Simulation summary

Task: estimate the r2SCAN with HSE06's shift result for amorphous Sb42Ge24Se34 (remark: a learned potential made the glass).
Answer: refractive index at 1550 nm 4.420